Calculated properties

formula	space group	theory	result
Cr3+-doped Cs2KGaF6 compressed to 4.5 GPa	-	our DFT code and PySCF (periodic CASCI)	²E_g energy level 1.953 eV; ⁴T_2 absorption 1.938 eV; luminescence photon energy ħω_em 1.513 eV
ZrMo2O8	P-3m1	DFT-r2SCAN	E_f -2.53 eV/atom